formula	symmetry	system	functional	remark	result
CuAl2Se4	I-42m	-	HSE06 hybrid DFT	-	D(E) averaged from about 0.2 eV below to about 0.2 eV above EF 0.423 states/eV per atom
ordered Mg₀.₂₅Cd₀.₅Hg₀.₂₅Se	Pmm2	-	r2SCAN meta-GGA	without LO-TO splitting	maximum zone-center phonon frequency (no LO-TO splitting) 283 1/cm
Br₃ClLi₂Zn	Cm	-	DFT (PBEsol)	-	static dielectric constant ε0 5
ordered Zr₀.₅Ti₀.₅Te₂	P2/m	uniaxial strain ε = -3% along [001]	BEEF-vdW	-	E_strained − E_unstrained 5.727 meV per atom; uniaxial stress (+ tensile, − compressive) -1.915 GPa
CaP₂Ru₂	I4/mmm	-	BEEF-vdW	-	volume 16 Å^3/atom
Al₂InIr₃	P4/mmm	-	r2SCAN meta-GGA	-	volume 15 Å^3/atom
B₃P₂Sb	P3m1	biaxially strained by -1.5% in the (0001) plane	sX-LDA	-	computed E_gap 0.3 eV
cadmium germanium phosphide chalcopyrite	-	-	DFT (PBEsol)	-	bulk modulus B0 73 GPa
Zn4SSeTe2	Cm	-3% uniaxial strain along [010]	DFT (PBEsol)	without LO-TO splitting	maximum zone-center phonon frequency (no LO-TO splitting) 301 1/cm
Cl₂HfI₄K₂	C2/m	uniaxial strain ε = -2.4% along [001]	r2SCAN meta-GGA	-	distance from chlorine to the furthest atom in its first coordination sphere 2.429 Å; avg. transverse strain εT 0.740 %
Ge₂TaTi₂Zr	P4mm	-	PET-OMat-S (machine-learned potential)	without LO-TO splitting	maximum zone-center phonon frequency (no LO-TO splitting) 336 1/cm
MgZnO2	P4/nmm	-3% biaxial strain in the (001) plane, other dimensions held	DFT (PBEsol)	-	E_strained − E_unstrained 25.47 meV per atom; average in-plane stress (tensile positive) -14.42 GPa